perovskite cadmium metastannate by HSEsol -> magnetic moment 0.0 μB/atom
KSr4B3O9 in Ama2, orthorhombic by r2SCAN -> magnetic moment 0.0 μB/atom
Ru16Si15Te in Fm-3m, cubic by r2SCAN -> magnetic moment 0.0 μB/atom
Li2SrSnTe4 in I-42m by r²SCAN+rVV10 -> magnetic moment 0.0 μB/atom
NbPr3O4Cl6 in P63/m, hexagonal by r²SCAN+rVV10 (remark: 4f moments left out) -> magnetic moment 0.0 μB/atom
Ru3Mo in P-6m2, hexagonal by revTPSS -> magnetic moment 0.0 μB/atom
TaTiB3 in Cmcm, orthorhombic by r2SCAN -> magnetic moment 0.0 μB/atom
Au2PdY in Pmmn, orthorhombic by LDA -> magnetic moment 0.0 μB/atom
tetragonal double perovskite strontium zinc tungstate by HSE06 -> magnetic moment 0.0 μB/atom
Ga2Na2S3 in C2/m, monoclinic by r²SCAN+rVV10 -> magnetic moment 0.0 μB/atom
TcIr7N16 in P1, triclinic by r2SCAN -> magnetic moment 0.0 μB/atom
RuGa3 in P42/mnm by r²SCANh -> magnetic moment 0.0 μB/atom